When LiAlSiSe₄ (I4̄) is calculated with PBEsol, the static dielectric constant ε0 is 8.5. We ran r²SCAN+SOC on Sc₃SeS (P2/m) and found that its calculated energy gap is 0.00 eV.